Computed values

At the DFT-r2SCAN level, SrCaGe (P-62m, no. 189) shows a bulk/shear modulus ratio of 1.38, a compressional wave velocity of 4.44 km/s, a shear sound velocity of 2.70 km/s, a Debye sound velocity vD of 2.98 km/s, a Debye characteristic temperature of 283 K and a minimum lattice thermal conductivity of 0.56 W/mK.
At the r2SCAN+rVV10 level, Lu2Te3 (Fddd, no. 70) shows a bulk/shear modulus ratio of 1.43, a compressional wave velocity of 3.16 km/s, a shear sound velocity of 1.90 km/s, a Debye sound velocity vD of 2.10 km/s, a Debye characteristic temperature of 196 K and a minimum lattice thermal conductivity of 0.38 W/mK.
According to DFT-r2SCAN, Ta3Au2 (I4/mmm, no. 139) (remark: metallic, and in good metals electrons carry most of the heat) has a bulk/shear modulus ratio of 2.84, a compressional wave velocity of 4.18 km/s, a shear sound velocity of 2.05 km/s, a Debye sound velocity vD of 2.30 km/s, a Debye characteristic temperature of 264 K and a minimum lattice thermal conductivity of 0.68 W/mK.
At the DFT-r2SCAN level, MgAgGa2 (I4/mmm) (remark: metallic, and in good metals electrons carry most of the heat) shows a bulk/shear modulus ratio of 4.24, a compressional wave velocity of 3.69 km/s, a shear sound velocity of 1.56 km/s, a Debye sound velocity vD of 1.77 km/s, a Debye characteristic temperature of 202 K and a minimum lattice thermal conductivity of 0.56 W/mK.
According to DFT-r2SCAN, La3Mg7Al4 (C2/m, no. 12) (remark: metallic, and in good metals electrons carry most of the heat) has a bulk/shear modulus ratio of 1.59, a compressional wave velocity of 5.18 km/s, a shear sound velocity of 3.03 km/s, a Debye sound velocity vD of 3.36 km/s, a Debye characteristic temperature of 343 K and a minimum lattice thermal conductivity of 0.73 W/mK.
At the DFT-r2SCAN level, TeO3 (P6_322, no. 182) shows a bulk/shear modulus ratio of 1.36, a compressional wave velocity of 6.92 km/s, a shear sound velocity of 4.21 km/s, a Debye sound velocity vD of 4.65 km/s, a Debye characteristic temperature of 624 K and a minimum lattice thermal conductivity of 1.7 W/mK.
At the DFT-r2SCAN level, Ti2Fe3As2 (R3m, no. 160) shows a bulk/shear modulus ratio of 1.81, a compressional wave velocity of 6.85 km/s, a shear sound velocity of 3.87 km/s, a Debye sound velocity vD of 4.30 km/s, a Debye characteristic temperature of 547 K and a minimum lattice thermal conductivity of 1.5 W/mK.
At the DFT-r2SCAN level, Sc2Se3 (P-31c, no. 163) shows a bulk/shear modulus ratio of 1.59, a compressional wave velocity of 4.76 km/s, a shear sound velocity of 2.78 km/s, a Debye sound velocity vD of 3.09 km/s, a Debye characteristic temperature of 316 K and a minimum lattice thermal conductivity of 0.68 W/mK.